gaseous SiH2(OtBu) (name: (tert-butoxo)dihydridosilicon) was studied in binary-encounter-Bethe (BEB) theory on Hartree-Fock orbitals with an ωB97M-V threshold (remark: not checked against measurements), where its total electron-impact ionization cross section at 8 eV equals 0.0649 Å², its total electron-impact ionization cross section at 10 eV equals 0.403 Å², its total electron-impact ionization cross section at 12 eV equals 0.703 Å², its total electron-impact ionization cross section at 15 eV equals 1.79 Å², its total electron-impact ionization cross section at 20 eV equals 5.07 Å² and its total electron-impact ionization cross section at 30 eV equals 10.2 Å².
gaseous Al(iBu)2 (name: diisobutylaluminium) was studied in binary-encounter-Bethe (BEB) theory on Hartree-Fock orbitals with an ωB97M-V threshold (remark: not checked against measurements), where its total electron-impact ionization cross section at 8 eV equals 0.445 Å², its total electron-impact ionization cross section at 10 eV equals 0.994 Å², its total electron-impact ionization cross section at 12 eV equals 1.68 Å², its total electron-impact ionization cross section at 15 eV equals 3.96 Å², its total electron-impact ionization cross section at 20 eV equals 9.53 Å² and its total electron-impact ionization cross section at 30 eV equals 17.5 Å².
gaseous BMe(NMe2) (name: (dimethylamido)(methyl)boron) was studied in binary-encounter-Bethe (BEB) theory on Hartree-Fock orbitals with an ωB97M-V threshold (remark: not checked against measurements), where its total electron-impact ionization cross section at 8 eV equals 0.215 Å², its total electron-impact ionization cross section at 10 eV equals 0.575 Å², its total electron-impact ionization cross section at 12 eV equals 1.05 Å², its total electron-impact ionization cross section at 15 eV equals 1.90 Å², its total electron-impact ionization cross section at 20 eV equals 4.57 Å² and its total electron-impact ionization cross section at 30 eV equals 8.59 Å².
gaseous As(SH)2 (name: bis(sulfanyl)arsenic) was studied in binary-encounter-Bethe (BEB) theory on Hartree-Fock orbitals with an ωB97M-V threshold (remark: not checked against measurements), where its total electron-impact ionization cross section at 8 eV equals 0.0782 Å², its total electron-impact ionization cross section at 10 eV equals 0.444 Å², its total electron-impact ionization cross section at 12 eV equals 1.28 Å², its total electron-impact ionization cross section at 15 eV equals 3.15 Å², its total electron-impact ionization cross section at 20 eV equals 6.13 Å² and its total electron-impact ionization cross section at 30 eV equals 9.67 Å².
Within binary-encounter-Bethe (BEB) theory on Hartree-Fock orbitals with an ωB97M-V threshold, gaseous Al(PH3) (name: (phosphine)aluminium) (remark: not checked against measurements) is found to have a total electron-impact ionization cross section at 8 eV of 1.60 Å², a total electron-impact ionization cross section at 10 eV of 3.11 Å², a total electron-impact ionization cross section at 12 eV of 4.37 Å², a total electron-impact ionization cross section at 15 eV of 5.82 Å², a total electron-impact ionization cross section at 20 eV of 7.94 Å² and a total electron-impact ionization cross section at 30 eV of 9.95 Å².
gaseous Fe(CO)3 (name: tricarbonyliron) was studied in binary-encounter-Bethe (BEB) theory on Hartree-Fock orbitals with an ωB97M-V threshold (remark: not checked against measurements; Hartree-Fock's electronic state may differ from DFT's), where its total electron-impact ionization cross section at 8 eV equals 0.0829 Å², its total electron-impact ionization cross section at 10 eV equals 0.477 Å², its total electron-impact ionization cross section at 12 eV equals 0.837 Å², its total electron-impact ionization cross section at 15 eV equals 1.35 Å², its total electron-impact ionization cross section at 20 eV equals 2.64 Å² and its total electron-impact ionization cross section at 30 eV equals 5.74 Å².
Within binary-encounter-Bethe (BEB) theory on Hartree-Fock orbitals with an ωB97M-V threshold, gaseous LuI2 (name: lutetium diiodide) (remark: not checked against measurements; Hartree-Fock's electronic state may differ from DFT's) is found to have a total electron-impact ionization cross section at 8 eV of 0.197 Å², a total electron-impact ionization cross section at 10 eV of 0.539 Å², a total electron-impact ionization cross section at 12 eV of 2.23 Å², a total electron-impact ionization cross section at 15 eV of 5.36 Å², a total electron-impact ionization cross section at 20 eV of 9.08 Å² and a total electron-impact ionization cross section at 30 eV of 12.8 Å².
gaseous IrCp(N2) (name: (cyclopentadienyl)(dinitrogen)iridium) was studied in binary-encounter-Bethe (BEB) theory on Hartree-Fock orbitals with an ωB97M-V threshold (remark: not checked against measurements; Hartree-Fock's electronic state may differ from DFT's), where its total electron-impact ionization cross section at 8 eV equals 0.299 Å², its total electron-impact ionization cross section at 10 eV equals 0.996 Å², its total electron-impact ionization cross section at 12 eV equals 2.23 Å², its total electron-impact ionization cross section at 15 eV equals 4.21 Å², its total electron-impact ionization cross section at 20 eV equals 7.91 Å² and its total electron-impact ionization cross section at 30 eV equals 13.7 Å².
gaseous PdMe (name: methylpalladium) was studied in binary-encounter-Bethe (BEB) theory on Hartree-Fock orbitals with an ωB97M-V threshold (remark: not checked against measurements; Hartree-Fock's electronic state may differ from DFT's), where its total electron-impact ionization cross section at 8 eV equals 0.00849 Å², its total electron-impact ionization cross section at 10 eV equals 0.261 Å², its total electron-impact ionization cross section at 12 eV equals 0.712 Å², its total electron-impact ionization cross section at 15 eV equals 1.90 Å², its total electron-impact ionization cross section at 20 eV equals 3.98 Å² and its total electron-impact ionization cross section at 30 eV equals 6.61 Å².
Within binary-encounter-Bethe (BEB) theory on Hartree-Fock orbitals with an ωB97M-V threshold, gaseous BMe2(NMe3) (name: dimethyl(trimethylamine)boron) (remark: not checked against measurements) is found to have a total electron-impact ionization cross section at 8 eV of 1.24 Å², a total electron-impact ionization cross section at 10 eV of 1.83 Å², a total electron-impact ionization cross section at 12 eV of 2.36 Å², a total electron-impact ionization cross section at 15 eV of 3.77 Å², a total electron-impact ionization cross section at 20 eV of 7.69 Å² and a total electron-impact ionization cross section at 30 eV of 13.6 Å².
Within binary-encounter-Bethe (BEB) theory on Hartree-Fock orbitals with an ωB97M-V threshold, gaseous CoCp(C2H4) (name: (cyclopentadienyl)(ethylene)cobalt) (remark: not checked against measurements; Hartree-Fock's electronic state may differ from DFT's) is found to have a total electron-impact ionization cross section at 8 eV of 0.0699 Å², a total electron-impact ionization cross section at 10 eV of 0.742 Å², a total electron-impact ionization cross section at 12 eV of 1.80 Å², a total electron-impact ionization cross section at 15 eV of 3.47 Å², a total electron-impact ionization cross section at 20 eV of 7.07 Å² and a total electron-impact ionization cross section at 30 eV of 12.6 Å².
Within binary-encounter-Bethe (BEB) theory on Hartree-Fock orbitals with an ωB97M-V threshold, gaseous Nb(NMe2)2 (name: bis(dimethylamido)niobium) (remark: not checked against measurements; Hartree-Fock's electronic state may differ from DFT's) is found to have a total electron-impact ionization cross section at 8 eV of 0.581 Å², a total electron-impact ionization cross section at 10 eV of 1.56 Å², a total electron-impact ionization cross section at 12 eV of 2.83 Å², a total electron-impact ionization cross section at 15 eV of 4.94 Å², a total electron-impact ionization cross section at 20 eV of 9.25 Å² and a total electron-impact ionization cross section at 30 eV of 15.5 Å².
gaseous HfCl(OMe)2 (name: chlorodimethoxohafnium) was studied in binary-encounter-Bethe (BEB) theory on Hartree-Fock orbitals with an ωB97M-V threshold (remark: not checked against measurements; Hartree-Fock's electronic state may differ from DFT's), where its total electron-impact ionization cross section at 8 eV equals 0.253 Å², its total electron-impact ionization cross section at 10 eV equals 0.645 Å², its total electron-impact ionization cross section at 12 eV equals 0.965 Å², its total electron-impact ionization cross section at 15 eV equals 2.59 Å², its total electron-impact ionization cross section at 20 eV equals 5.77 Å² and its total electron-impact ionization cross section at 30 eV equals 10.6 Å².
Within binary-encounter-Bethe (BEB) theory on Hartree-Fock orbitals with an ωB97M-V threshold, gaseous Fe(CO)4(NCMe) (name: (acetonitrile)tetracarbonyliron) (remark: not checked against measurements; its ionization threshold is unsure; Hartree-Fock's electronic state may differ from DFT's) is found to have a total electron-impact ionization cross section at 8 eV of 0.227 Å², a total electron-impact ionization cross section at 10 eV of 0.725 Å², a total electron-impact ionization cross section at 12 eV of 1.17 Å², a total electron-impact ionization cross section at 15 eV of 1.91 Å², a total electron-impact ionization cross section at 20 eV of 4.49 Å² and a total electron-impact ionization cross section at 30 eV of 10.5 Å².
Within binary-encounter-Bethe (BEB) theory on Hartree-Fock orbitals with an ωB97M-V threshold, gaseous Ca(allyl)2 (name: bis(allyl)calcium) (remark: not checked against measurements) is found to have a total electron-impact ionization cross section at 8 eV of 0.413 Å², a total electron-impact ionization cross section at 10 eV of 1.67 Å², a total electron-impact ionization cross section at 12 eV of 2.78 Å², a total electron-impact ionization cross section at 15 eV of 4.90 Å², a total electron-impact ionization cross section at 20 eV of 8.83 Å² and a total electron-impact ionization cross section at 30 eV of 14.3 Å².
Within binary-encounter-Bethe (BEB) theory on Hartree-Fock orbitals with an ωB97M-V threshold, gaseous RuF(CO)4 (name: tetracarbonylfluororuthenium) (remark: not checked against measurements; Hartree-Fock's electronic state may differ from DFT's) is found to have a total electron-impact ionization cross section at 8 eV of 0.00899 Å², a total electron-impact ionization cross section at 10 eV of 0.171 Å², a total electron-impact ionization cross section at 12 eV of 0.363 Å², a total electron-impact ionization cross section at 15 eV of 1.07 Å², a total electron-impact ionization cross section at 20 eV of 2.93 Å² and a total electron-impact ionization cross section at 30 eV of 7.68 Å².